Calculated properties

Within DFT-r2SCAN, Y3Au2Al4 in C2/m is found to have a 450 nm reflectance of 46 %, a 550 nm reflectance of 48 %, a 633 nm reflectance of 55 % and a 650 nm reflectance of 57 %.
Zr$_{2}$TiIr$_{2}$ in Immm was studied in DFT-r2SCAN, where its 450 nm reflectance equals 52 %, its 550 nm reflectance equals 55 %, its 633 nm reflectance equals 52 % and its 650 nm reflectance equals 52 %.
Within DFT-r2SCAN, Ca2Pd4ZnGe3 in P-4m2 is found to have a 450 nm reflectance of 54 %, a 550 nm reflectance of 62 %, a 633 nm reflectance of 67 % and a 650 nm reflectance of 68 %.
Zr$_{8}$Ni$_{3}$Au in C222 was studied in DFT-r2SCAN, where its 450 nm reflectance equals 54 %, its 550 nm reflectance equals 60 %, its 633 nm reflectance equals 64 % and its 650 nm reflectance equals 65 %.
YPd$_{4}$In$_{2}$Ga in R$\bar{3}$m was studied in DFT-r2SCAN, where its 450 nm reflectance equals 43 %, its 550 nm reflectance equals 47 %, its 633 nm reflectance equals 51 % and its 650 nm reflectance equals 56 %.
Cu$_{6}$MgS$_{6}$ in R$\bar{3}$m was studied in DFT-r2SCAN, where its 450 nm reflectance equals 23 %, its 550 nm reflectance equals 18 %, its 633 nm reflectance equals 15 % and its 650 nm reflectance equals 13 %.
Within DFT-r2SCAN, Sc$_{3}$Rh$_{2}$Ga$_{9}$ in Immm is found to have a 450 nm reflectance of 52 %, a 550 nm reflectance of 57 %, a 633 nm reflectance of 56 % and a 650 nm reflectance of 55 %.
Ba$_{2}$TiIrO$_{6}$ in Fm$\bar{3}$m was studied in DFT-r2SCAN, where its 450 nm reflectance equals 34 %, its 550 nm reflectance equals 33 %, its 633 nm reflectance equals 24 % and its 650 nm reflectance equals 23 %.